crystal & symmetry & system & functional & remark & result \\
\hline
Al₃CeNiSi & No. 8 & - & OFR2 & doubtful: it includes the strain energy of another functional's geometry & ΔHf -0.5 eV per atom \\
BrCa₂N & No. 166 & neutral V_N, supercell of 28 atoms & r2SCAN meta-GGA & doubtful: the moment doesn't fit the electron count, so bands are partly filled on this k-mesh & net spin magnetization integrated over the cell 0.549 μB; maximum local spin moment 0.018 μB \\
AgCu₂Ru & - & (11-20)-oriented slab, thickness ≈ 8 Å, Pt substituted for the outermost Ag & HSE06 hybrid DFT & - & WF 4.7 eV \\
β-BeO & - & Rh_Be, 1 in every 16 substituted & mBJ & - & net spin magnetization integrated over the cell 3 μB; maximum local spin moment 2.278 μB \\